With rev-vdW-DF2, we obtain for SiH2 adsorbed on Ni(111) (remark: this method missed its lab check) a formation energy w.r.t. SiH4(g) + H2(g) of -1.43 eV. With hybrid DFT (HSE06), we obtain for interstitial Mg in zinc-blende AlAs in F-43m (remark: a further charge may be stable; a lower state may be missing; this method missed its lab check) a highest stable defect charge state of 2 e. Calculations on the gas-phase reaction GaMe2(O2CH) → GaHMe2 + CO2 with PBE0-D3(BJ) (remark: not checked against measurements) yield a Δ‡H at 298 K (one step) of 141.5 kJ/mol and a molar entropy of activation for one step at 298 K and 1 bar of 8 J/(mol K). With PBE0-D3(BJ)//ωB97X-D3(BJ), we obtain for SiH(OH)2 → SiH(OH) + OH (gas phase) (remark: not checked against measurements) a bond dissociation energy (BDE) at 0 K of 4.00 eV. With PBEsol on r2SCAN geometries, we obtain for the intrinsic I_2 fault on the (0001) plane in AlN in P63mc (hole concentration 2×10²⁰ cm⁻³) (remark: not checked against measurements) a planar fault energy of 192 mJ/m². With r2SCAN-D4/SMD//B3LYP-D4, we obtain for the H3O⁺-promoted hydrolysis of the Si–N bond of the Si3N4 model cluster Si(NH2)2(OH)-NHSiH3 in water (extra explicit waters: 3, etchant: 1 M, mechanism: associative) (remark: this method missed its lab check; the change with temperature is unreliable; probably overstates the barrier, as another protonated group would leave first; ωB97M-V's Si-N barriers are far below those from measured etch rates) a log₁₀(k_TST/s⁻¹) per bond (80 °C, [etchant] = 1 M) of 5.5 and a log₁₀(k_TST/s⁻¹) per bond (160 °C, [etchant] = 1 M) of 6.8. Calculations on gaseous CoCp(C2H4)2 (name: (cyclopentadienyl)bis(ethylene)cobalt) with B2GP-PLYP-D3(BJ)//ωB97X-D3(BJ) (remark: not checked against measurements; the double hybrid and the other functionals disagree; spin-contaminated) yield an IE_ad of 7.62 eV. Calculations on the reaction AsH3(g) → AsH2* + H* (dissociative adsorption) at the two atoms of one dimer (bare Si and bare Si) on biaxially strained (+3.0%) clean Si(001)-(2×1) (periodic surface cell, 2.51 nm²) with transition-state theory on rev-vdW-DF2//r2SCAN+rVV10 (remark: r2SCAN+rVV10 missed its lab check on barriers) yield a log10(k/s⁻¹) from the adsorbed state at 800 °C of 10.6 and a log10(k/s⁻¹) from the adsorbed state at 1000 °C of 11.0. Calculations on an O atom (bonded to 1 In and 2 Ga; 3.24 Å from the defect) at interstitial H (charge +1; as a hydroxyl; nearest metals Ga at 2.5 Å, Ga at 2.5 Å, Ga at 2.7 Å, Ga at 3.3 Å and Ga at 3.5 Å) in amorphous In-Ga oxide (In:Ga = 1:2) with DFT (r2SCAN) (remark: such values missed their lab check; a learned potential made the glass) yield a ¹⁷O quadrupole coupling constant (C_Q) of 5.23 MHz and an EFG asymmetry parameter η of 0.17. With scalar-relativistic r2SCAN, we obtain for an isolated pair of neutral O and Mo atoms (lowest electronic state found, head-on collision, by centre-of-mass energy) (remark: not checked against measurements) a distance of closest approach at 1000 eV of 0.4371 Å and a distance of closest approach at 3000 eV of 0.2853 Å. Calculations on the gas-phase dissociative electron attachment e⁻ + Mo(NtBu)2Me2 → Mo(NtBu)Me2⁻ + NtBu with B2GP-PLYP-D3(BJ)//ωB97X-D3(BJ) (remark: not checked against measurements; a ground state's spin is unsure) yield a 0 K thermochemical threshold energy of 4.91 eV. Calculations on Al_i migration in β-Ga2O3 (path: the lowest for long-range travel along one line, charge +3) with DFT (PBEsol) (remark: a rival form or path lies close; not checked against measurements) yield a lowest principal value of the elastic dipole difference, saddle point minus orientation-averaged ground state (positive = expansive) of -9.4 eV, a ΔP_2 (ΔP_1 ≤ ΔP_2 ≤ ΔP_3), principal values of the saddle-point elastic dipole minus the orientation-averaged ground-state dipole, positive = expansive of 2.5 eV and a largest principal value of the saddle-point elastic dipole tensor relative to the orientationally averaged ground-state dipole tensor (positive for lattice expansion) of 6.6 eV.